formula & system & method & remark & intensity-weighted mean harmonic frequency [1/cm] \\
\hline
amorphous InGaZnO$_4$ surface carrying 6.9 × 10¹⁴ OH/cm² & band of the rock of CH3 bonded to Al (the higher in wavenumber of 2 such; 2 modes per cell) at the reacting site after the step O-H* + AlMe3 → O-AlMe2* + CH4, 1.2 nm² cell & r²SCAN+rVV10 & such values missed their lab check in r2SCAN+rVV10; one small patch, and a learned potential made the glass; the product may have lower forms & 702 \\